Q: What does r2SCAN+rVV10 give for the reaction Si-O-H* + AlMe3 → Si-O-AlMe2* + CH4 (next cycle's ligand exchange; following O-H* + SiCl4 → O-SiCl3* + HCl and then O-SiCl3* + H2O → O-SiCl2(OH)* + HCl and then O-SiCl2(OH)* + H2O → O-SiCl(OH)2* + HCl and then O-SiCl(OH)2* + H2O → O-Si(OH)3* + HCl; the grafted Si is bonded to one O of the surface) on (101) face of α-cristobalite (SiO2) bearing 4.9 single silanols (≡Si–OH) per square nanometre (1.63 nm² cell) (remark: this method missed its lab check on barriers)?
A: The activation barrier (from the adsorbed state) is 0.54 eV, the transition-state energy (relative to the separated reactants) is -0.71 eV and the reverse barrier (from the adsorbed products) is 1.58 eV.

Q: What does HSE06-D3(BJ)//r2SCAN+rVV10 give for the reaction N-Al(NH2)(OiPr)* + NH3 → N-Al(NH2)2* + iPrOH (co-reactant's ligand exchange; following N-H* + AlMe2(OiPr) → N-AlMe(OiPr)* + CH4 and then N-AlMe(OiPr)* + NH3 → N-Al(NH2)(OiPr)* + CH4; the grafted Al is bonded to one N and two NH2 of the surface) on (0001)-oriented beta-Si3N4 with surface concentrations of 6.0 NH2/nm2 and 6.0 NH/nm2 (1.50 nm² cell) (remark: r2SCAN+rVV10 missed its lab check on barriers; other bonds change too)?
A: The activation barrier (from the adsorbed state) is 1.55 eV.

Task: estimate the rev-vdW-DF2//r2SCAN+rVV10 result for the reaction Sb(CH3)3(g) → Sb(CH3)2* + CH3* (dissociative adsorption) at the two atoms of one dimer (bare Ge and bare Ge) on otherwise H-covered Ge(001) with a (2×1) reconstruction (2.56 nm² cell) (remark: r2SCAN+rVV10 missed its lab check on barriers; one fragment hasn't reached its own site).
Answer: activation barrier (from the adsorbed state) 1.46 eV and transition-state energy (relative to the separated reactants) 0.25 eV

Task: estimate the rev-vdW-DF2//r2SCAN+rVV10 result for the reaction F* + H* → HF(g) (recombinative desorption) at the two atoms of one dimer (Si-F and Si-H) on otherwise passivated Si(001)-(2×1):Cl surface (2.36 nm² cell) (remark: r2SCAN+rVV10 missed its lab check on barriers; the saddle may be that of another motion).
Answer: activation barrier 2.58 eV, reverse barrier (from the adsorbed products) 0.17 eV and overall barrier (largest rise from any state to a later one, desorption included) 2.92 eV

Task: estimate the r2SCAN+rVV10 result for the etch step H(g) → H (on the site's neighbour Si), with none of the surface's bonds parted (the first reaction of H• near the Si-Si back bond of (*Si)2SiCl2; once the site has reacted with 1 Cl2) on (100)-oriented Si0.5Ge0.5 with a 2×1 surface whose dimer atoms each carry one Cl (near the site: one Si that starts bonded to Si at 2.33, Si at 2.35, Si at 2.35 and Ge at 2.41 Å, 1.22 nm² cell) (remark: this method missed its lab check on barriers; another bond may react more easily; includes the strain of a crowded layer; one random arrangement of the alloy; semilocal DFT tends to lower or remove radicals' barriers; the saddle may be that of another motion).
Answer: activation barrier (from the adsorbed state) 0.09 eV, transition-state energy (relative to the separated reactants) 0.02 eV, reverse barrier 0.85 eV and overall barrier (largest rise from any state to a later one) 0.09 eV